DFT results

1. Cu2HfSi2 (I4/mmm): r²SCAN magnetic moment 0.0 μB/atom
2. GaRbO2 (Pbca): r²SCAN magnetic moment 0.0 μB/atom